- amorphous In-Ga-Zn oxide (In:Ga:Zn = 4:1:1), O atom (bonded to 3 In and 1 Ga; 2.64 Å from the defect) at interstitial H (charge -1; as a hydroxyl; nearest metals Zn at 2.3 Å, Ga at 2.5 Å, In at 2.5 Å, Zn at 2.7 Å and Ga at 2.8 Å): r2SCAN (remark: such values missed their lab check; a learned potential made the glass; it may ionize in a larger cell; metals trap two of the electrons, and in HSE06 such forms are almost never as stable as charge +1) ¹⁷O QCC (C_Q) -2.77 MHz, EFG tensor asymmetry 0.37
- InGaZnO4 (amorphous), O atom (bonded to 1 In, 1 Ga and 2 Zn; 2.71 Å from the defect) at an O vacancy holding one H (charge -1; as H on metal; the missing O was bonded to 1 Ga and 2 Zn; nearest metals Ga at 1.8 Å, Zn at 2.1 Å, In at 2.5 Å, Zn at 3.0 Å and Zn at 3.4 Å): LAK on r2SCAN geometries (remark: such values missed their lab check; a learned potential made the glass; metals trap two of the electrons, and in HSE06 such forms are almost never as stable as charge +1; includes a lasting rearrangement of the glass) ¹⁷O QCC (C_Q) 1.90 MHz
- amorphous InZnO_x (In/Zn = 1/3), O atom (bonded to 4 Zn; 2.84 Å from the defect) at an O vacancy holding two H (charge 0; as two H on metals; the missing O was bonded to 1 In and 3 Zn; nearest metals Zn at 1.9 Å, Zn at 2.1 Å, Zn at 2.2 Å, In at 2.3 Å and Zn at 3.0 Å): HSE06 on r2SCAN geometries (remark: such values missed their lab check; a learned potential made the glass) ¹⁷O QCC (C_Q) 2.25 MHz
- amorphous 2:1:1 indium-gallium-zinc oxide, O atom (bonded to 4 In; 3.47 Å from the defect) at an O vacancy holding one H (charge +1; as H on metal; the missing O was bonded to 3 In and 1 Zn; nearest metals Zn at 1.9 Å, In at 2.2 Å, In at 2.4 Å, In at 2.6 Å and In at 3.5 Å): LAK on r2SCAN geometries (remark: such values missed their lab check; a learned potential made the glass; the sign means little, as η is near 1) ¹⁷O QCC (C_Q) 1.75 MHz
- amorphous In-Ga-Zn oxide (In:Ga:Zn = 1:1:2), O atom (bonded to 4 In; 3.65 Å from the defect) at an O vacancy (charge 0; the missing O was bonded to 2 In and 2 Zn; nearest metals Zn at 1.7 Å, In at 1.7 Å, In at 2.3 Å, Zn at 3.0 Å and Ga at 3.5 Å): r2SCAN (remark: such values missed their lab check; a learned potential made the glass; the structure isn't a minimum in HSE06) ¹⁷O QCC (C_Q) -2.47 MHz, EFG tensor asymmetry 0.13
- amorphous InZnO_x (In/Zn = 1/2), O atom (bonded to 2 In and 2 Zn; 2.80 Å from the defect) at an O vacancy (charge +2; the missing O was bonded to 4 In; nearest metals In at 2.4 Å, In at 2.4 Å, In at 2.5 Å, In at 2.7 Å and Zn at 3.0 Å): HSE06 on r2SCAN geometries (remark: such values missed their lab check; a learned potential made the glass; the structure isn't a minimum in HSE06) ¹⁷O QCC (C_Q) 3.07 MHz
- amorphous InGaO_x (In/Ga = 3/1), O atom (bonded to 3 In; to 4 In without the defect; 3.09 Å from the defect) at interstitial H (charge -1; as H on metal; nearest metals Ga at 1.5 Å, In at 2.3 Å, In at 2.5 Å, In at 3.3 Å and Ga at 3.4 Å): HSE06 on r2SCAN geometries (remark: such values missed their lab check; a learned potential made the glass; usually not the lowest form at this charge; includes a lasting rearrangement of the glass) ¹⁷O QCC (C_Q) 3.68 MHz
- amorphous InGaO_x (In/Ga = 1/1), O atom (bonded to 3 In and 1 Ga; 3.64 Å from the defect) at interstitial H (charge -1; as H on metal; nearest metals Ga at 1.7 Å, In at 2.0 Å, In at 2.7 Å, Ga at 3.0 Å and In at 3.6 Å): HSE06 on r2SCAN geometries (remark: such values missed their lab check; a learned potential made the glass; usually not the lowest form at this charge) ¹⁷O QCC (C_Q) -2.71 MHz